When the ligand transfer F* + BCl3 → Cl* + BFCl2, which hands Cl to a top Hf atom (originally bonded to 5 F and 3 O; already with 1 Cl in place of as many F) on fluorinated m-HfO2(-111) with 18.3 F/nm² (surface unit cell of 1.31 nm²) is calculated with r²SCAN+rVV10 (remark: the starting surface has a lower form; the surface is metastable, as it has a lower form), the interatomic Cl-Hf distance in the activated complex (bond made by the reaction) is 2.46 Å, the interatomic B-F distance in the activated complex (bond made by the reaction) is 1.44 Å, the interatomic B-Cl distance in the activated complex (bond cleaved by the reaction) is 2.21 Å and the lower bound on the imaginary frequency of the first-order saddle point is 76 cm^-1.